{"compound": "CHNH2* → CNH2* + H* on NiAl(100)", "method": "non-spin-polarized r²SCAN+rVV10//rev-vdW-DF2", "remark": "the same calculation in rev-vdW-DF2 missed its lab check; these minima needn't be the lowest", "forward activation energy from the local minimum immediately preceding the transition state [eV]": 1.477, "reverse barrier from the local minimum just after the transition state [eV]": 0.723}